| crystal | space group | functional | D(E) averaged from about 0.4 eV below to about 0.4 eV above E_F [states/eV per atom] | spin polarisation near the Fermi level [%] | maximum site-projected spin moment [Bohr magnetons] |
|---|---|---|---|---|---|
| EuCd₂Sb₂ | #164 | LDA | 0.550 | 74.15 | 6.790 |